Simulation summary

Calculations on Rh(hfac)(CO)2 adsorbed on Rh(111) precovered with 4.5 C2H5 per nm² (1.57 nm² cell, hfac: hexafluoroacetylacetonate) with rev-vdW-DF2 yield a length of the longest C-F bond within the adsorbed species of 1.36 Å. Calculations on AlH2(Me-amd) adsorbed on Co(0001) (Me-amd: N,N'-dimethylacetamidinate) with r²SCAN+rVV10//rev-vdW-DF2 (remark: the same calculation in rev-vdW-DF2 missed its lab check on binding energies) yield a harmonic Gibbs free energy of adsorption at 10 Pa and 200 °C of -0.94 eV, a harmonic Gibbs free energy of adsorption at 10 Pa and 300 °C of -0.63 eV and a harmonic Gibbs free energy of adsorption at 10 Pa and 400 °C of -0.32 eV. Calculations on InGaZnO4 (R3m) with B on 11.1% of the Ga sites (1.4×10²¹ cm⁻³) (crystal with Ga and Zn in separate layers, periodic array of neutral dopants, at the undoped r2SCAN lattice, site symmetry m, no spin-orbit coupling) with TASK on r²SCAN geometries (remark: not checked against measurements; another form is close in energy, and other methods may prefer it) yield a calculated energy gap between the highest occupied and lowest unoccupied bands of the doped cell on the k-point mesh of 2.273 eV. Calculations on a Ga atom (bonded to 4 O; 3.69 Å from the defect) at an O vacancy holding two H (charge +2; as one H on metal and a hydroxyl; the missing O was bonded to 2 In and 1 Ga; nearest metals Ga at 1.9 Å, In at 2.7 Å, Ga at 3.0 Å, Ga at 3.2 Å and In at 3.4 Å) in amorphous In-Ga oxide (In:Ga = 1:2) with LAK on r²SCAN geometries (remark: such values missed their lab check; a learned potential made the glass) yield a ⁷¹Ga NMR quadrupolar coupling parameter C_Q of -16.1 MHz. With r²SCAN ΔSCF on r²SCAN+rVV10 geometries, we obtain for an F atom (in C5HF6O2; bonded to C; one of 6 alike) of reacted hexafluoroacetylacetone (enol) (split into C5HF6O2 (on Cu) and H (on O)) on pristine Cu₂O (111) facet (surface concentration Γ = 0.81 nm⁻²) (remark: not checked against measurements; another termination may be more stable; the surface is metastable, as it has a lower form; includes a rearrangement of the slab; other products may be lower) an initial-state part of the F 1s shift (relative to F bonded to C in gaseous Hhfac, a mean over 6 such atoms) of 0.00 eV. With RPBE//rev-vdW-DF2, we obtain for the reaction Co(iPr-dad)2* → Co(iPr-dad)* + iPr-dad* on Si-terminated CoSi2(111) precovered with 6.1 H per nm² (1.49 nm² cell, iPr-dad: 1,4-diisopropyl-1,4-diazabutadiene) (remark: a structure isn't fully relaxed; any barrier to entering the layer is left out) an E_a,app (from the gas-phase reactant) of 2.45 eV. With LAK on r²SCAN geometries, we obtain for an In atom (bonded to 6 O at 2.12 to 2.38 Å) in amorphous oxide of In and Ga in the atomic ratio 3:1 (sample 5, generated by quenching, no defect introduced) (remark: such values missed their lab check, which had only other elements; a learned potential made the glass) a C_Q (e²qQ/h) of ¹¹⁵In of -174 MHz. Calculations on bulk SiGe (F-43m) in which Be substitutes for 6.25% of the Ge (N_Be = 1.5×10²¹ cm⁻³) (ordered alloy, neutral dopants in a periodic supercell, undoped r2SCAN lattice parameters, without SOC) with LAK on r²SCAN geometries (remark: the same calculation in HSE06 missed its lab check) yield a calculated bandgap shift upon doping, measured between the host-like band edges of -0.131 eV. With HSE06, we obtain for the (N_O + Zr_Si) complex in quartz (silica) in P3₂21 (charge +2, spin 1/2, about C1 symmetry, nucleus: O with 2 Si at 1.58 to 1.61 Å, 3.45 Å from the atom with the most spin) a ¹⁷O principal hyperfine coupling constant (smallest in magnitude) of 0.59 MHz, a principal component of A(¹⁷O) with the second-largest magnitude of 0.66 MHz, a ¹⁷O principal hyperfine coupling constant (largest in magnitude) of -6.93 MHz and an A_iso^core(¹⁷O) of 1.87 MHz. With r²SCAN ΔSCF on r²SCAN+rVV10 geometries, we obtain for a surface O atom (bonded to 4 La; 1.0 Å below the adsorbate-free surface's top heavy atom) beside reacted Si2H6 (split into SiH3 (on O) and SiH3 (on La)) on bare hexagonal La2O3(0001) (coverage 0.83 per nm²) (remark: its lab check passed, but had no case like this; other products may be lower; a little less sure, as it converged slowly) an O 1s core-level binding energy (CLBE, from the surface's pre-adsorption vacuum level, aligned to one measured peak) of 532.93 eV. Calculations on hydrogen interstitial defect in amorphous In-Sn-Zn oxide of metal composition In:Sn:Zn = 1:1:1 (averaged over sites, Fermi level at E_C, chemical potential from ½H₂) with HISS (remark: a learned potential made the glass; not checked against measurements) yield a ΔE_f (charge +1) of -0.67 eV and a defect formation energy ΔE_f(q = -1) with q = -1 limited to hydride geometries of 1.01 eV. Calculations on an O atom (bonded to 2 Ga and 1 Zn at 1.84 to 1.99 Å) (the higher in coupling of 2 such) in amorphous oxide of Ga and Zn in the atomic ratio 2:1 (sample 4, generated by quenching, no defect introduced) with r²SCAN with semicore states (remark: such values missed their lab check; a learned potential made the glass) yield a ¹⁷O quadrupolar coupling constant C_Q of 5.13 MHz. Calculations on a C dangling bond (backed by three Si) with added OH near the interface of Al2O3 on 4H-SiC(0001) (d = 1.0 Å into 4H-SiC, interface 2: Al₂O₃/C-face 4H-SiC(0001̄)) with r²SCAN (remark: one site in one model; a metastable level in HSE06; a lower structure may be missing; includes a wider rearrangement of the stack; involves a charge that breaks a bond of the interface's own; the carrier is trapped on other atoms nearby; its depth differs with its charge; the same calculation in HSE06 missed its lab check) yield an ε(0/-2) − E_VBM, 4H-SiC of 0.52 eV. With r²SCAN ΔSCF, we obtain for the (Mg_B + Va_N) complex in zincblende boron nitride (charge 0, atom: Mg with 3 N at 1.91 Å and 3 B at 2.36 Å, part of the defect) (remark: such values missed their lab check, which had only other elements; the frozen core may make Mg's shifts 10 to 20% too large) a ΔE_B(Mg 2p) relative to Mg_B (q = -1) of 1.47 eV, a Mg 2p BE shift due to initial-state effects, relative to the Mg-on-B defect at q = -1 of 1.60 eV and a final-state relaxation contribution to the Mg 2p BE shift (reference: Mg on the B sublattice at charge -1) of -0.13 eV. Calculations on Hg_Ga in zincblende gallium phosphide in F4̄3m (charge 0, spin 1/2, about Cs symmetry, nucleus: Ga with 4 P at 2.33 to 2.37 Å, 2.33 Å from the atom with the most spin) with PBEsol on HSE06 geometries (remark: probably depends on the cell's size; sensitive to the k-mesh; the isotropic part lacks core polarization) yield a ⁶⁹Ga isotropic hyperfine coupling of -15.5 MHz and a ⁶⁹Ga anisotropic hyperfine parameter b (A∥ = a + 2b) of -0.78 MHz. With r²SCAN+rVV10//rev-vdW-DF2, we obtain for the reaction Ir(cyclo[CCHCHCHCH])* → Ir* + cyclo[CCHCHCHCH]* on Si-terminated IrSi(011) (axes b < a < c) precovered with 15.3 Si per nm² (lateral cell area: 1.57 nm²) (remark: the same calculation in rev-vdW-DF2 missed its lab check on clean surfaces' barriers; an adsorbed state may be short-lived; the saddle has no imaginary mode on a rigid slab; the layer is metastable) a forward activation barrier from the adsorbed reactant of 1.43 eV. Calculations on a substitutional As at a Si dangling-bond site with two C and one N back bonds near the nitrided SiO₂/4H-SiC(112̄0) interface (Δz = 0.7 Å into 4H-SiC from interface 2) with HSE06 (remark: one site in one model) yield a net magnetic moment (spin only) in charge state 0 of 0.00 μ_B, a distance from the As atom to its nearest bonded neighbor, N, in the 0 charge state of 1.920 Å and an atomic charge of As in the intrinsic atomic orbital basis, charge state 0 of 0.72 e. With PBEsol, we obtain for the band of the twist of NH2 bonded to Hf and Si (mixed with the wag of NH2 bonded to Hf and Si; 2 modes per cell) at the reacting site before the step N-HfCl3* + N2H4 → N-HfCl2(NHNH2)* + HCl (earlier: HfCl4 binds at N-H and loses Cl as HCl) on (0001) surface of β-Si₃N₄ bearing 6.0 NH₂ and 6.0 NH per square nanometer (A_cell = 1.5 nm²) (remark: not checked against measurements; rough, from few k-points) a per-cell infrared absorption intensity summed over x and y in the surface plane of 200 km/mol. With HSE06, we obtain for an O vacancy with added F near the interface of amorphous Hf0.5Zr0.5O2 on amorphous SiO2 (0.3 Å into the amorphous Hf0.5Zr0.5O2 from interface 1) (remark: one site in one model) a net magnetic moment (spin only) in charge state 0 of 1 μ_B, a distance from the F atom to its nearest bonded neighbor, Si, in the 0 charge state of 1.615 Å, an atomic charge of F in the intrinsic atomic orbital basis, charge state 0 of -0.51 e and a Hirshfeld spin moment of the Zr atom carrying the most spin, charge state 0 of 0.54 μ_B. Calculations on HBr-treated Al₂O₃(11̄02) (alpha phase, bare before treatment, 0.8 molecules adsorbed per nm²) (A = 1.22 nm² per surface cell) with r²SCAN+rVV10 yield a Q_Bader (mean) of added H bound to 1 O of 0.61 e and a mean bonded H-O interatomic distance, added H attached to 1 O of 0.993 Å. With r²SCAN+rVV10, we obtain for polar orthorhombic (Pca21) ZrO2 with Sc on 3.12% of the cation sites and Cl on 1.56% of the anion sites (stress-free, one quasi-random Zr31ScO63Cl cell, uniform polarization reversal through the tetragonal structure) a mean displacement of the anion sublattice relative to the cation sublattice of 0.587 Å and a Z* of an anion averaged over its travel of -1.92 e. Calculations on the TiN/Al₀.₆₇Sc₀.₃₃N/TiN stack in short circuit ((0001)-oriented wurtzite film, Ti-terminated (111) electrodes) (8 cation planes thick, ordered alloy with zigzag chains of the rarer cation, rock-salt TiN strained to fit the film, abrupt single-domain model, with Sc in place of all the outermost cations at its top interface, polarized away from the top interface) with LDA on r²SCAN+rVV10 geometries (remark: not checked against measurements; the electrode is strained by up to 5.6%; carriers spilled into the film in r2SCAN+rVV10, so barriers and fields reflect a pinned band edge, not the interface) yield a change in the top electron barrier on going from the stoichiometric to the off-stoichiometric interface of -1.12 eV. With PBE0-D3(BJ)//ωB97X-D3(BJ), we obtain for the gas-phase ion-pair formation e⁻ + Zr(OMe)4(OMe2) → Zr(OMe)3(OMe2)⁺ + OCH3⁻ + e⁻ (remark: not checked against measurements) an E_th (thermochemical, 0 K) of 7.47 eV. Calculations on Mg on Al's site next to a vacancy of Al in wurtzite AlN in P63mc (charge -1, spin 3/2, about Cs symmetry, nucleus: Al with 4 N at 1.86 to 1.89 Å, 5.01 Å from the atom with the most spin, mean of 2 alike) with DD-PBE0 on HSE06 geometries (remark: the isotropic part lacks core polarization) yield an isotropic hyperfine parameter a for ²⁷Al of -9.12 MHz and a ²⁷Al dipolar hyperfine coupling b (A_∥ = a_iso + 2b) of 0.36 MHz.